Computed values

TM run on sodium copper silver chloride (NaCu₂Ag₃Cl₆) [C2] (remark: doubtful: it includes the strain energy of another functional's geometry) finished: formation energy per atom = -0.57 eV/atom
DFT-HSE06 run on Ru-Ni-Ag compound RuNi₂Ag [R3̄m] finished: formation energy per atom = 0.35 eV/atom
DFT-HSE06 run on HgMg3Se4 [P-43m] finished: formation energy per atom = -1.13 eV/atom
DFT (LDA) run on gold aluminum selenide (AuAlSe₂) [R3̄m] (remark: doubtful: it includes the strain energy of another functional's geometry) finished: formation energy per atom = -0.42 eV/atom
PET-OMat-S (machine-learned potential) run on Ag₂MgSiTe₄ [I4̄] finished: formation energy per atom = -0.29 eV/atom
PET-OMAD-S (machine-learned potential) run on Nb3Mo5 [Im-3m] finished: formation energy per atom = -0.09 eV/atom
r²SCAN+SOC run on η-Hf₃N₂ finished: formation energy per atom = -1.61 eV/atom
MS1 run on SeTe₃TiZr [P3m1] (remark: doubtful: it includes the strain energy of another functional's geometry) finished: formation energy per atom = -0.85 eV/atom
DFT-HSE06 run on sodium yttrium tungsten oxide (NaYW₂O₈) [I4̄] finished: formation energy per atom = -2.55 eV/atom
DFT-HSE06 run on barium monotelluride (BaTe) [P6₃/mmc] (remark: doubtful: it includes the strain energy of another functional's geometry) finished: formation energy per atom = -1.98 eV/atom; vs measured: BaTe (NaCl type (B1), Fm-3m): formation enthalpy = -266 kJ/mol (298 K)
DFT (LDA) run on Ba-Ni-Li compound Ba₂NiLi [R3m] finished: formation energy per atom = 0.07 eV/atom
rMS-RPBEl run on Ta-Mo compound TaMo₃ [Fm3̄m] finished: formation energy per atom = -0.12 eV/atom
DFT-r2SCAN run on BGa₅InP₇ [R3m] finished: formation energy per atom = -0.35 eV/atom
DFT (LDA) run on Ba-Ag-In-Sn compound BaAg₂InSn [Imm2] (remark: doubtful: it includes the strain energy of another functional's geometry) finished: formation energy per atom = -0.33 eV/atom
revTPSS run on Pt-Ag-Ti-Cu compound Pt₄AgTi₃Cu₂ [Pmmm] (remark: doubtful: it includes the strain energy of another functional's geometry) finished: formation energy per atom = -0.54 eV/atom
DFT-HSE06 run on Ag2GeMoN4 [I-4] (remark: doubtful: two programs disagree under PBEsol) finished: formation energy per atom = 0.20 eV/atom
rVV10 run on Nb₄S₅Se₃ [P3m1] finished: formation energy per atom = -1.02 eV/atom
PET-OMAD-S (machine-learned potential) run on lithium magnesium tin selenide (Li₂MgSnSe₄) [I4̄] finished: formation energy per atom = -0.92 eV/atom
DFT-r2SCAN run on indium gallium aluminum phosphide (InGa₃Al₂P₆) [P3m1] finished: formation energy per atom = -0.55 eV/atom
BEEF-vdW run on yttrium scandium silver germanide (YScAg₂Ge₂) [P3m1] finished: formation energy per atom = -0.50 eV/atom
DFT-HSE06 run on YAlGe [P-6m2] (remark: doubtful: it includes the strain energy of another functional's geometry) finished: formation energy per atom = -0.70 eV/atom
MACE-MPA-0 (machine-learned potential) run on Ge₂KLaO₆ [Imm2] finished: formation energy per atom = -2.20 eV/atom
DFT-PBEsol run on C₃N₂Zr₆ [C2/m] finished: formation energy per atom = -1.32 eV/atom
DFT-PBEsol run on zirconium tantalum silicide (ZrTa₂Si₂) [P4/mbm] finished: formation energy per atom = -0.71 eV/atom